DFT results

Formula, Space group, Functional, Result
intermetallic LiBa₂Pt, "R3m, no. 160", r2SCAN+rVV10, zz component of the Li electric-field-gradient tensor in its principal axis system 0.20 ×10²¹ V/m²; Li quadrupolar asymmetry parameter ηQ 0.00; magnitude of CQ(Li) 0.194 MHz; highest nuclear quadrupole resonance frequency of lithium 0.097 MHz
SrRhZn11, C2/m, r2SCAN meta-GGA, zz component of the Sr electric-field-gradient tensor in its principal axis system -4.81 ×10²¹ V/m²; Sr quadrupolar asymmetry parameter ηQ 0.74; magnitude of CQ(Sr) 35.5 MHz; highest nuclear quadrupole resonance frequency of strontium 5.65 MHz